Computed values

Within DD-PBE0 on HSE06 geometries, the C_O-C_Al complex in corundum (aluminum oxide) (charge 0, spin 1/2, about C1 symmetry, nucleus: O with 4 Al at 1.86 to 1.98 Å, 2.78 Å from the atom with the most spin) is found to have a Fermi contact hyperfine coupling a_iso of ¹⁷O of -16.9 MHz, an A_dip(¹⁷O) (A∥ = A_iso + 2A_dip) of -5.94 MHz, a CQ(¹⁷O) of 2.31 MHz and an integrated spin magnetization in the atom's Voronoi volume of 0.035 electrons.